Computed values

Task: estimate the DFT (PBE) result for Ga3AlPAs3 (Amm2) (+1.6% [010] uniaxial strain).
Answer: lattice parameter a 4.021 Å, unit-cell edge length b 8.168 Å, lattice parameter c 11.28 Å, volumetric mass density 4.410 g/cm^3, ⟨d_NN⟩ 2.446 Å and shortest Al–neighbor distance in the first coordination shell 2.459 Å